First-principles data

CoNiO₄, two-dimensional crystal, ε = +2% along the shortest lattice translation, zero transverse strain by PBEsol => mean distance to the nearest neighbour 1.857 Å, height between the outermost atoms 1.830 Å, shortest distance from Ni to its first shell of neighbours 1.861 Å, longest distance from Ni to its first shell of neighbours 1.872 Å